Computed values

[DFT (r2SCAN)] NaRhSeS (space group P3m1): magnetization M = 0.00 μB/atom
[hybrid DFT (HSE06)] hexagonal YB3O6 (space group P63/m): theoretical direct band gap = 6.05 eV
[optB86b-vdW] Ba2BrF2 (space group P4/nmm): density ρ = 4.60 g/cm³, signed distance to the hull of all other phases (positive above) = 44 meV per atom, electronic DOS g(EF) = 0.28 per eV per atom
[r2SCAN+rVV10] tetragonal Ca4Tl3H2 (space group I4/mmm): average volume per atom = 23.0 Å³/atom
[r2SCAN+rVV10] hexagonal CsLuCl3 (space group P63/mmc): width of the transparency window above the lowest plasmon = 4.24 eV, width of the photon-energy range with indefinite permittivity = 1.54 eV, C*ab = 47, lightness in CIE L*a*b* colour space = 56, color coordinate a* = 6, b* (yellowness/blueness) = 47
[a learned potential, on slabs that it relaxed and DFT didn't] tetragonal CaPd2Ge2 (space group I4/mmm): Wulff-averaged surface energy from slabs optimized by a machine learning interatomic potential without DFT relaxation = 1.18 J m-2, relative area of the predominant {hkl} family on the equilibrium crystal shape (ECS), from MLIP-optimized slabs without DFT reoptimization = 44 %, Wulff shape flatness (MLIP-relaxed slabs, no DFT relaxation) = 1.2, Wulff shape elongation (MLIP-relaxed slabs, no DFT relaxation) = 1, Wulff particle sphericity Ψ (surface slabs relaxed by a machine-learning force field, not DFT) = 0.95
[DFT (r2SCAN)] orthorhombic B2O3 (space group Imm2): ΔEf = -2.48 eV/atom; vs experiment: B2O3 (phase not stated): formation enthalpy = -1273.5 kJ/mol, or -2.6398 eV/atom (298.15 K)
[DFT (r2SCAN)] tetragonal Mg4HgIn (space group P4/mmm): density ρ = 5.17 g/cm³, signed distance to the hull of all other phases (positive above) = 72 meV per atom, E_coh = 1.72 eV/atom, electronic DOS g(EF) = 0.34 per eV per atom
[DFT-PBEsol] cubic Ba2Sr2Ti3GeO12 (space group Pn-3m): ΔEf = -3.00 eV/atom
[DFT (r2SCAN)] hexagonal InTaS2 (space group P-6m2): electrical resistivity of a square nanowire 8 nm wide at 300 K (r2SCAN) = 55.3 uOhm cm
[DFT (r2SCAN)] Tc2FeGe (space group Fm-3m): magnetization M = 0.00 μB/atom
[r2SCAN+D4] orthorhombic AuSH (space group Aem2): magnetization M = 0.00 μB/atom
[DFT (r2SCAN)] trigonal SrB2O3F2 (space group P321): density ρ = 4.19 g/cm³, E_coh = 6.22 eV/atom
[GW (G₀W₀@r2SCAN)] orthorhombic GeTe (space group Pmn21), start: r²SCAN: theoretical band-gap energy = 0.58 eV; vs experiment: GeTe (R3m): optical gap = 0.8 eV (crystalline, approximate absorption edge, probably Burstein-shifted above the true gap)
[anisotropic Eliashberg theory in PBEsol] PaGe (space group Fm-3m): superconducting critical temperature Tc (anisotropic Migdal–Eliashberg) = 0.0 K
[DFT (r2SCAN)] monoclinic PdZr2S4 (space group Cm): electron effective mass = 0.84 m₀